DFT results

- NaC₃ (space group P3̄m1, No. 164): r2SCAN+rVV10 shear modulus 55 GPa, Young's modulus 132 GPa